First-principles data

B1 lanthanum bismuthide / anisotropic Eliashberg theory in PBEsol / superconducting temperature by anisotropic Eliashberg theory 0.0 K
LiIn2 (F-43m, no. 216) / anisotropic Eliashberg theory in PBEsol / superconducting temperature by anisotropic Eliashberg theory 1.1 K
Ba3Sr (Pm-3m) / anisotropic Eliashberg theory in PBEsol / superconducting temperature by anisotropic Eliashberg theory 0.3 K
Sc3BN (P3m1, no. 156) / anisotropic Eliashberg theory in PBEsol / superconducting temperature by anisotropic Eliashberg theory 3.2 K